First-principles data

| Compound | Symmetry | Case | Theory | Remark | Top optical phonon [cm-1] |
|---|---|---|---|---|---|
| GaAlAsSb | Pmc2_1, No. 26 | - | GGA-PBEsol | without LO-TO splitting | 347 |
| CsRbCd2P2 | P4mm, No. 99 | +0.8% isotropic strain within the (001) plane | GGA-PBEsol | without LO-TO splitting | 242 |
| ZrCu2Ga | Fm-3m, No. 225 | - | GGA-PBEsol | without LO-TO splitting | 214 |
| Nb2CuC | P63/mmc | - | SevenNet-l3i5 (machine-learned potential) | without LO-TO splitting | 478 |
| LaScCu2O2Te2 | P4mm | - | MACE-MPA-0 (machine-learned potential) | without LO-TO splitting | 427 |
| Pb2Sn2S3Se | R-3m | - | GGA-PBEsol | without LO-TO splitting | 230 |
| Cu2MgCl4 | P-42m, No. 111 | - | GGA-PBEsol | without LO-TO splitting | 345 |
| BaMg4Pb2Si | P4/mmm | - | GGA-PBEsol | without LO-TO splitting | 256 |
| PbSi5 | C2/m | -1.2% biaxial strain in the (001) plane | PET-OMAD-S (machine-learned potential) | without LO-TO splitting | 490 |
| LiSr2AgO4 | P4/mmm, No. 123 | - | AM05 | without LO-TO splitting | 569 |
| YScAu4 | C2/m, No. 12 | - | SG4 | without LO-TO splitting | 241 |
| LaSc2NO2 | P-3m1, No. 164 | - | GGA-PBEsol | without LO-TO splitting | 549 |